Simulation summary

Crystal  System  Method  Remark  Vertical ionisation energy (VIE) [eV]  Adiabatic IP [eV]  E(neutral) − E(anion) with both at the neutral equilibrium geometry [eV]  Adiabatic electron affinity EA_ad [eV]  VDE (anion) [eV]
gaseous TaCl(OMe)  name: chloro(methoxo)tantalum  PBE0-D3(BJ)//ωB97X-D3(BJ)  not checked against measurements; a ground state's spin is unsure  7.32  7.07  0.77  0.83  0.95